First-principles data

## gamma-titanium monoaluminide (space group P4/mmm, No. 123), (110) slab, 16.0 Å thick film
DFT-PBE results
work function: 4.04 eV

## tetragonal tin(IV) oxide (space group P42/nmc, No. 137)
DFT-PBE results
lattice constant a: 3.593 angstrom
unit-cell parameter c: 5.533 angstrom